Calculations on the (010) surface of MgSiPAs (space group Cc) (16.5 Å film) with SCAN yield an electron affinity (EA) of 4.25 eV.

With HSE06, we obtain for Hg substituting for Ga in LaRh3Ga2 (space group P6/mmm) (8.33% Hg) a N(E) within ~0.4 eV of EF of 0.392 states/eV per atom.

With PBEsol, we obtain for Cd substituting for Ag in AgHg2GaS4 (space group I-42m) (1 in 4) a ΔE_sub of -0.24 eV.

With HSE06, we obtain for a neutral Y vacancy defect (3-fold site) in Y8BTe4S3 (space group R-3m, rhombohedral) (supercell of 32 atoms) a N(E) within ~0.4 eV of EF of 0.293 states/eV per atom.